Computed values

Crystal  Space group  Method  Mean interband ε2 from 800 to 2500 nm
Ge2 Nb2 Zr1  P4/mbm  r²SCAN  42
Ag1 Ru2 Ti3  P4/mmm  r²SCAN  31
Sc6Ru5Pd  Immm  r²SCAN  19
Sc2 Si1 Zn16  R3m  r²SCAN  47
Ag1 Au4 Pd1  C2/m  r²SCAN  18
La3 N2 Sn1  Pmmn  r²SCAN+rVV10  6.1
Ga4 Ti2 Zr1  I4/mmm  r²SCAN  22
hcp Ru  P63/mmc  r²SCAN  32
MgCoSn3  C2/m  r²SCAN  42
Al1 Ir1 Si1  Pmn2<sub>1</sub>  r²SCAN  12
Ba1 In2 Si2  Cmcm  r²SCAN  11
Al2 Hf2 Pd1  P4/mbm  r²SCAN  25
Ti5RhPt2  P-4m2  r²SCAN  49
MgZrAgSn  Pmmm  r²SCAN  18
Cr1 Ir5 P1  P4/mmm  r²SCAN  56
Pd2 Sc1 Ti1  Fm-3m  r²SCAN  34
Cu3 Hf2 Ni1  P4mm  r²SCAN  20
YAlB4  Pbam  r²SCAN  32
As1 I2 Th2  P-3m1  r²SCAN+rVV10  7.7
Ag2 La1 Sb4 Y1  P4mm  r²SCAN+rVV10  16
Hf2 W1 Zn1  P4/mmm  r²SCAN  28
C2 Eu1  I4/mmm  r²SCAN  16
TaNi2Ir  P4/mmm  r²SCAN  29
Cu1 Sc5 Zn4  P4/mmm  r²SCAN  11
Sc2Pd2Ga3Ge  Cm  r²SCAN  32
Ca3Pt2P4  C2/m  r²SCAN  8.8
Ag3 Sb4 Sc1 Sr2  P-4m2  r²SCAN+rVV10  6.0
B1 Ca1 Ni1 Rh2  P4/mmm  r²SCAN  23
Ag1 B3 Pt6  Cm  r²SCAN  53
Fe1 Rh2 Sc1  P4/mmm  r²SCAN  37
Al1 Ba1 Ge3  Fmm2  r²SCAN  22
MgZr3Zn4  I4/mmm  r²SCAN  32